Crystal; Space group; Case; Method; Remark; Result; lab value
PbSrTi2O6; #225; -; MACE-MPA-0 (machine-learned potential); without LO-TO splitting; highest-frequency Γ mode without LO–TO splitting 779 1/cm; -
PbZnTe2; -; sheet, +1% biaxial strain in its plane; revPBE+D3(BJ); -; "strain-induced change in total energy 1.470 meV per atom; mean normal membrane stress (tension positive) 0.583 N/m"; -
MoFePt2; #47; -; rSCAN; doubtful: it includes the strain energy of another functional's geometry; ΔHf -0.27 eV atom⁻¹; -
YSc2InN4; I-4m2; -; r2SCAN+D3(BJ); doubtful; low-frequency dielectric constant 59.6; -
Ga4TeSe2S; #156; -2.4% isotropic strain within the (0001) plane; PBE+D3(BJ); -; lowest optical-branch frequency at the BZ center (negative for an imaginary mode) 19.47 1/cm; -
orthorhombic MgSiN2; -; +2% biaxial strain parallel to (010), zero out-of-plane strain; r2SCAN; -; effective mass of electrons 0.35 m_0; -
Ga2GeSiO7; #8; -; HSE06@PBE; -; calculated Eg 4.23 eV; -
SnS2; #122; -; LDA; -; "density ρ 4.026 g/cc; mean nearest-neighbour (NN) spacing 2.402 Å; unit cell dimension a 5.372 Å; length of lattice vector c 10.45 Å; average nearest-neighbor distance at the 4-coordinate Sn site 2.402 Å"; SnS2 (berndtite, P-3m1): density = 4.5 g/cm³ (synthetic)
SnBiSbTe4; -; nanosheet, in-plane uniaxial ε = +2%, ⊥ shortest lattice translation; LDA; -; directionally averaged hole effective mass (harmonic mean) 0.383 m_0; -
PbGe3; #115; -; LDA; -; "single-crystal elastic constant C33 91.58 GPa; single-crystal elastic constant C44 43.05 GPa; Poisson's ratio (Hill) 0.243; polycrystalline longitudinal sound velocity 3.867 km/s; polycrystalline transverse sound velocity 2.254 km/s; Debye temperature from elastic constants 253.2 K"; -
La3Ni8B6; Fmmm; -; PBE; -; "unit cell dimension a 5.160 Å; b-axis lattice constant 9.603 Å; length of lattice vector c 16.88 Å"; -
CrNiTi2O6; R3; -; PBE; not the ground state; cell volume per atom 10.2 Å^3/atom; -
monoclinic MnSb2S4; -; +0.75% isotropic strain within the (001) plane; r2SCAN+rVV10; -; calculated Eg 1.03 eV; unstrained MnSb2S4 (phase not stated): band gap = 1.0 eV (600 to 750 K, thermal gap, electrical conductivity)
RhPtPb4; #67; +2% [100] uniaxial strain; PBE; -; cell volume per atom 23.9 Å^3/atom; -
Ga2AlSbAs2; #44; -; r2SCAN; -; ΔHf -0.38 eV atom⁻¹; -
Ba2AlNbO6; #225; -; PBE; -; Debye temperature from elastic constants 540.9 K; -